Simulation summary

With DFT-HSE06, we obtain for one C atom replacing Si in the vicinity of the SiO₂/4H-SiC(11̄00) interface (2.7 Å into the amorphous SiO2 from interface 1, at a site bonded to 4 O) (remark: one site in one model) a net spin moment (charge state -2) of 0.00 μB, a length of the C atom's shortest bond, to O (charge state -2) of 1.457 Å and an intrinsic atomic orbital (IAO) charge of the C atom (charge state -2) of 0.11 e. Calculations on C on an inner site of N in free-standing monolayer MoSi2N4 with DFT-HSE06 (remark: a carrier spreads over the cell; such sites, shapes and spins missed their lab check) yield a net spin moment (charge 0) of 1 μB, a distance from the C atom to its nearest neighbour, Si (charge 0) of 1.79 Å and a Bader charge of the C atom (charge 0) of -1.67 e. Calculations on a near-interface hydrogen interstitial in a-Al₂O₃/bixbyite-In₂O₃(001) (2.6 Å into the bixbyite In2O3 from interface 2, bonded to 1 O at charge +1, bonded to 1 In at charge -1) with DFT-HSE06 (remark: one site in one model) yield a net spin moment (charge state -1) of 0.00 μB, a length of the H atom's shortest bond, to In (charge state -1) of 1.892 Å and an intrinsic atomic orbital (IAO) charge of the H atom (charge state -1) of -0.23 e. Calculations on a near-interface N vacancy complexed with 2 H atoms for Si₃N₄ on the polar faces of GaN (1.5 Å into the amorphous Si3N4 from interface 1, the Ga face, (0001), of GaN against Si3N4) with DFT-HSE06 (remark: one site in one model) yield a net spin moment (charge state +1) of 0.00 μB. Calculations on a Si dangling bond (backed by two Si and one O) with added F near the interface of Al-doped HfO2/SiO2 on Si(001) (0.5 Å into the Si from interface 4, the lower (001) face of Si against SiO2) with DFT-HSE06 (remark: one site in one model) yield a net spin moment (charge state 0) of 0.00 μB, a length of the F atom's shortest bond, to Si (charge state 0) of 1.597 Å and an intrinsic atomic orbital (IAO) charge of the F atom (charge state 0) of -0.54 e. Calculations on a V_N–H complex near the Si₃N₄/polar Al₀.₂₅Ga₀.₇₅N interface (1.2 Å into the amorphous Si3N4 from interface 1, the metal face, (0001), of Al0.25Ga0.75N against Si3N4) with DFT-HSE06 (remark: one site in one model; the passivant doesn't stay bonded at the defect; its depth differs with its charge) yield a net spin moment (charge state +2) of 0.00 μB, a length of the H atom's shortest bond, to N (charge state +2) of 1.030 Å and an intrinsic atomic orbital (IAO) charge of the H atom (charge state +2) of 0.30 e. With DFT-HSE06, we obtain for the As_Ga centre near the interface of HfO₂-capped GaAs(110) (7.1 Å into the GaAs from interface 2, the lower (110) face of GaAs against HfO2, at a site bonded to 4 As) (remark: one site in one model) a net spin moment (charge state +1) of 1 μB, a length of the As atom's shortest bond, to As (charge state +1) of 2.514 Å, an intrinsic atomic orbital (IAO) charge of the As atom (charge state +1) of 0.22 e and a largest Hirshfeld spin of one atom, on As (charge state +1) of 0.19 μB. With DFT-HSE06, we obtain for substitutional As on the Se site in a freestanding pentagonal PdSe₂ monolayer (remark: such sites, shapes and spins missed their lab check) a net spin moment (charge -1) of 0.0 μB, a distance from the As atom to its nearest neighbour, Se (charge -1) of 2.42 Å and a Bader charge of the As atom (charge -1) of 0.22 e. With DFT-HSE06, we obtain for a single Nb atom adsorbed on a suspended 2H-MoS₂ monolayer (remark: the same atoms are lower as another defect; such sites, shapes and spins missed their lab check) a net spin moment (charge +2) of 3 μB, a distance from the Nb atom to its nearest neighbour, S (charge +2) of 2.48 Å, a height of the Nb atom above the sheet's outer atomic plane (charge +2) of 1.67 Å, a Bader charge of the Nb atom (charge +2) of 1.34 e, a net spin moment (charge +1) of 4 μB and a distance from the Nb atom to its nearest neighbour, S (charge +1) of 2.42 Å. With DFT-r2SCAN, we obtain for amorphous SiOₓ (x = 1.5) containing one interstitial Ge atom (charge 0, mean over cells' lowest sites) (remark: the glass is a bond-switching model) a net spin moment of 0.0 μB. Calculations on a Ga vacancy near the interface of HfO2 on GaN(0001) (6.1 Å into the GaN from interface 1, the Ga face, (0001), of GaN against HfO2, at a site bonded to 4 N) with DFT-HSE06 (remark: one site in one model; the defect moves or rebonds away from this site) yield a net spin moment (charge state +2) of 1 μB, a shortest distance across the vacancy, N-N (charge state +2) of 1.42 Å and a largest Hirshfeld spin of one atom, on N (charge state +2) of 0.42 μB. Calculations on N_O + F near the interface of amorphous HfO₂ on amorphous In₂O₃ (5.5 Å into the amorphous In2O3 from interface 1) with DFT-HSE06 (remark: one site in one model) yield a net spin moment (charge state +3) of 1 μB and a largest Hirshfeld spin of one atom, on N (charge state +3) of 0.55 μB. With DFT-HSE06, we obtain for O vacancy close to the Ge(111)/GeO₂ interface (1.4 Å into the amorphous GeO2 from interface 1, at a site bonded to 2 Ge) (remark: one site in one model) a net spin moment (charge state 0) of 0.00 μB and a shortest distance across the vacancy, Ge-Ge (charge state 0) of 2.51 Å. Calculations on a Si dangling bond (backed by three Si, a centre of the Pb family) with added OH near the interface of SiO2 on Si0.75Ge0.25(110) strained to Si (1.0 Å into the Si0.75Ge0.25 from interface 1) with DFT-HSE06 (remark: one site in one model; its depth differs with its charge) yield a net spin moment (charge state 0) of 0.00 μB. With HSE06+D3(BJ), we obtain for V_S + N near the interface of amorphous HfO₂ on single-layer WS₂ (1.5 Å into the monolayer WS2 from interface 1) (remark: one site in one model) a net spin moment (charge state -1) of 0.00 μB, a length of the N atom's shortest bond, to W (charge state -1) of 2.010 Å and an intrinsic atomic orbital (IAO) charge of the N atom (charge state -1) of -0.75 e. With DFT-HSE06, we obtain for an O vacancy near the interface of amorphous La2O3 on amorphous SiO2 (0.3 Å into the amorphous SiO2 from interface 1, at a site bonded to 2 La + 1 Si) (remark: one site in one model) a net spin moment (charge state +1) of 1 μB, a shortest distance across the vacancy, Si-La (charge state +1) of 3.55 Å and a largest Hirshfeld spin of one atom, on Si (charge state +1) of 0.50 μB.